First-principles data

Task: estimate the r2SCAN+rVV10//rev-vdW-DF2 result for SiH<sub>2</sub>OC(CH<sub>3</sub>)(CHC(CH<sub>3</sub>)(O))* → SiHOC(CH<sub>3</sub>)(CHC(CH<sub>3</sub>)(O))* + H* on Mo(110) (remark: the same calculation in rev-vdW-DF2 missed its lab check).
Answer: reaction barrier measured from the adsorbed reactant 0.01 eV